Computed values

Within GGA-PBEsol, trigonal ordered Pb2SnSe2.5Te0.5 [P3m1, No. 156] (external pressure of 2 GPa) is found to have a lattice constant a of 4.263 Å, a lattice constant c of 20.94 Å, a density of 8.008 g/cm³, a mean distance to the nearest neighbour of 2.993 Å, a shortest distance from Pb to its first shell of neighbours of 3.009 Å and a longest distance from Pb to its first shell of neighbours of 3.154 Å. Within r²SCAN, orthorhombic Mo2IrPt5 [Amm2, No. 38] is found to have a lattice constant a of 4.586 Å, a lattice constant b of 5.500 Å, a lattice constant c of 9.615 Å, a density of 18.62 g/cm³, a mean distance to the nearest neighbour of 2.706 Å and a shortest distance from Mo to its first shell of neighbours of 2.739 Å. Within HSE, trigonal LiAcFeH6 [P3m1, No. 156] (uniaxial strain ∥ [0001]: -0.5%) is found to have a lattice constant a of 4.790 Å, a lattice constant c of 4.449 Å, a density of 5.556 g/cm³, a mean distance to the nearest neighbour of 1.746 Å, a shortest distance from Li to its first shell of neighbours of 1.971 Å and a longest distance from Li to its first shell of neighbours of 1.971 Å. tetragonal IrPd2 [I4/mmm, No. 139] (external pressure of 4 GPa) was studied in r²SCAN, where its lattice constant a equals 2.742 Å, its lattice constant c equals 11.54 Å, its density equals 15.50 g/cm³, its mean distance to the nearest neighbour equals 2.708 Å, its shortest distance from Ir to its first shell of neighbours equals 2.708 Å and its longest distance from Ir to its first shell of neighbours equals 2.742 Å.